Calculated properties

With rev-vdW-DF2, we obtain for Cu3Al [Pmmn] a shortest Al-Cu distance of 2.587 Å and a shortest Cu-Cu distance of 2.581 Å.

With r2SCAN, we obtain for Al at the Σ27 (115)[1-10] symmetric tilt grain boundary in fcc Cu (sitting substitutionally on Cu positions, solute excess counted as 1.0 solute atoms per nm²) (remark: may depend on the cell's size) a shortest Al-Cu distance of 2.54 Å, a Bader charge of the Al solute of 1.55 e and an expansion normal to the boundary, relative to the clean one of 0.01 Å.